Computed values

| crystal | space group | case | functional | remark | result |
|---|---|---|---|---|---|
| tetragonal PtLaGe₃ | I4mm | (100)-oriented surface, film thickness 4.5 Å | HSE06 hybrid DFT | doubtful: it includes the strain energy of another functional's geometry | γ_surf 0.88 J/m2 |
| monoclinic MgBrAt | C2/m | - | optPBE-vdW | doubtful | orientationally averaged effective hole mass (harmonic average) 0.656 m_e |